First-principles data

## TiNiGe2 [P4/nmm], (101) surface, 10.1 Å film
r²SCAN results
density of states within about 0.2 eV of the Fermi level: 0.632 states/eV per atom